Ge₃Pt₈Si₅ [Pm], [100] axis strained uniaxially by +2%; DFT-r2SCAN; average DOS within approximately ±0.4 eV of the Fermi level 0.258 states/eV per atom; E(ε) − E(0) 3.324 meV per atom; uniaxial stress (tension positive) 2.839 GPa
AlBi₂O₆Ru [R3̄]; DFT-PBEsol; average DOS within approximately ±0.2 eV of the Fermi level 0.440 states/eV per atom; spin polarization near the Fermi level -86.27 %; maximum site-projected spin moment 0.718 μ_B
InB3Al2N6 [Cm]; DFT-PBEsol (remark: doubtful); directionally averaged hole effective mass (harmonic mean) 0.995 mₑ
Cl₄Sn [P2/c]; PBE+D3(BJ); average electron effective mass 0.76 mₑ
CdZnIn4O8 [F-43m], +1.5% uniaxial strain along [001]; DFT-PBE; atomic volume 14 Å3/atom
GeSi₂ [P3̄m1]; PET-OMat-S (machine-learned potential); atomic volume 21 Å3/atom
GeSi₉ [Cm], pressure: 6 GPa; DFT (LDA); directionally averaged hole effective mass (harmonic mean) 0.215 mₑ
GaN₃ScY [P3m1]; MACE-MPA-0 (machine-learned potential); bulk modulus B 171 GPa